{"formula": "SO₂ adsorption complex on OH-covered amorphous SiO₂, with 4.1 OH groups/nm²", "case": "undissociated, 0.69 molecules/nm²", "xc": "HSE06-D3//r²SCAN+rVV10", "remark": "the same calculation in r2SCAN+rVV10 missed its lab check; one small patch, and a learned potential made the glass; the surface is metastable, as it has a lower form; at best metastable, as a reacted form is lower in r2SCAN+rVV10", "E_slab+ads − E_slab − E_ads,free [eV]": -0.65}
{"formula": "SiMe4 adsorbed on β-Si3N4(0001) with 6.0 F and 6.0 NH per nm²", "case": "undissociated, 0.67 molecules/nm²", "xc": "r²SCAN+rVV10", "remark": "not checked against measurements", "E_slab+ads − E_slab − E_ads,free [eV]": -0.37}
{"formula": "CO on the bare (110) surface of rutile TiO₂", "case": "undissociated, 0.87 molecules/nm²", "xc": "HSE06-D3//r²SCAN+rVV10", "remark": "depends on the slab's thickness", "E_slab+ads − E_slab − E_ads,free [eV]": -0.57}
{"formula": "Zn(Me-amd)(C2H5) adsorbed on Ir(111)", "case": "Me-amd: N,N'-dimethylacetamidinate", "xc": "RPBE//rev-vdW-DF2", "remark": "the same calculation in rev-vdW-DF2 missed its lab check", "chemisorption or physisorption energy (negative if bound) [eV]": -0.57, "E_form using solid Zn and CH₄, NH₃ and H₂ gases as references [eV]": 6.87}
{"formula": "Nb(NMe2)5 adsorbed on hydroxylated α-Al2O3(0001), with 15.3 bridging OH per nm²", "case": "undissociated, 0.73 molecules/nm²", "xc": "RPBE-D3//r²SCAN+rVV10", "remark": "not checked against measurements", "E_slab+ads − E_slab − E_ads,free [eV]": -0.94}
{"formula": "AlCl3 adsorbed on bare Si(100), with buckled dimers (p(2×2))", "case": "coverage 0.85 per nm², intact", "xc": "RPBE-D3//r²SCAN+rVV10", "remark": "the same calculation in r2SCAN+rVV10 missed its lab check; counts from the monomer, though the vapour can be largely dimers", "E_slab+ads − E_slab − E_ads,free [eV]": -1.84}
{"formula": "CO₂ on Si₀.₅Ge₀.₅(100)-(2×1):Cl, one Cl on every dimer atom", "case": "undissociated, 0.82 molecules/nm²", "xc": "HSE06-D3//r²SCAN+rVV10", "remark": "not checked against measurements; one random arrangement of the alloy", "E_slab+ads − E_slab − E_ads,free [eV]": -0.14}
{"formula": "BCl₃ adsorbate on a hydroxylated monoclinic HfO₂(001) surface with a bridging OH coverage of 7.6 per nm²", "case": "undissociated, 0.95 molecules/nm²", "xc": "rev-vdW-DF2//r²SCAN+rVV10", "remark": "not checked against measurements", "E_slab+ads − E_slab − E_ads,free [eV]": -1.75}
{"formula": "BH₂N(C(CH₃)(NCH₃))(CH₃) on Ru(0001)", "xc": "RPBE//rev-vdW-DF2", "remark": "the same calculation in rev-vdW-DF2 missed its lab check", "chemisorption or physisorption energy (negative if bound) [eV]": -1.33, "formation energy (gas-phase reference states: BH₃, NH₃, CH₄, H₂) [eV]": 2.72}
{"formula": "AlH₂F/Mo(110)", "xc": "rev-vdW-DF2", "remark": "this method missed its lab check; some starts fell apart, so it may be short-lived", "chemisorption or physisorption energy (negative if bound) [eV]": -3.00, "formation energy E_f with respect to solid aluminum and gaseous HF and H₂ [eV]": -3.44}
{"formula": "SiH₂Cl₂/h-BN (freestanding monolayer)", "case": "undissociated, 0.74 molecules/nm²", "xc": "r²SCAN+rVV10", "remark": "not checked against measurements", "E_slab+ads − E_slab − E_ads,free [eV]": -0.31}
{"formula": "Pt(MeCp)Me3 adsorbed on TiN(111), with a full layer of O in the places of the next N", "case": "undissociated, 1.08 molecules/nm²", "xc": "r²SCAN+rVV10", "remark": "not checked against measurements; an idealized termination; a bond of the surface opens", "E_slab+ads − E_slab − E_ads,free [eV]": -0.70}
{"formula": "HfCp(NMe2)3 adsorbed on bare Cu(111)", "case": "coverage 0.67 per nm², intact", "xc": "r²SCAN+rVV10", "remark": "this method missed its lab check", "E_slab+ads − E_slab − E_ads,free [eV]": -1.52}